DFT results

Formula	System	Theory	Remark	Result
clean Pt(111) surface	reaction [C2H4O]H* + HfCl4 → [C2H4O]HfCl3* + HCl at a full inhibitor layer of ethanol (bound by EtOH → C2H5O* + ½ H2; 4.2 per nm²), cell footprint 1.67 nm²	rev-vdW-DF2//r2SCAN+rVV10	not checked against measurements; the reference layer relaxed to a lower form	ΔEr for non-interacting reactants going to non-interacting products -0.14 eV
otherwise H-passivated Ge(001) 2×1 strained −1.5% in plane	reaction Cl* + H* → HCl(g) (recombinative desorption) with one atom from each of two neighbouring top atoms that aren't dimerised (GeH-Cl and GeH-H), cell cross-section 2.48 nm² parallel to the surface	HSE06-D3(BJ)//r2SCAN+rVV10	not checked against measurements	net reaction energy to the desorbed, separated products 0.56 eV; energy change of reaction up to the adsorbed products 0.36 eV; ΔE_des of the gaseous product 0.19 eV
bare TiN(100)	reaction HBpin → C6H12BO2* + H* (by C-H scission, on the surface's metal atoms; HBpin = pinacolborane), 1.16 nm² cell	rev-vdW-DF2//r2SCAN+rVV10	not checked against measurements	annealed-surface reaction energy, separated reactants to adsorbed products 0.17 eV
iodine transfer from adsorbed SiCl2I to the Si-terminated (10-11) surface of hexagonal MoSi2 to form adsorbed SiCl2	-	optB88-vdW//rev-vdW-DF2	not checked against measurements; the surface itself rearranges	ΔrE for separately adsorbed species -0.79 eV
H-transfer step from adsorbed CH2CHCHCH2 to the Ru(10-15) surface, CH2CHCHCH2* → CH2CHCCH2* + H*	-	r2SCAN+rVV10//rev-vdW-DF2	not checked against measurements	ΔrE for separately adsorbed species 0.21 eV
the reaction CH2CH(CH2)O* + O* → CH2CH(CH)O* + OH* on Ir(211)	-	r2SCAN+rVV10//rev-vdW-DF2	not checked against measurements	ΔrE for separately adsorbed species -0.37 eV
H loss from SiH3OC(CH3)(CHC(CH3)(O))* to form SiH2OC(CH3)(CHC(CH3)(O))* + H* on IrSi(011) (Si-terminated, axis convention b < a < c)	-	rev-vdW-DF2	not checked against measurements; a lower, chelated state may have been missed	ΔrE for separately adsorbed species -2.10 eV
the reaction HCOOH* → CHOH* + O* on Mo(110) precovered with 7.1 F per nm²	1.12 nm² cell	RPBE//rev-vdW-DF2	not checked against measurements; the layer rearranges into a higher form than its reference, and a lower one may exist	ΔrE for separately adsorbed species -0.58 eV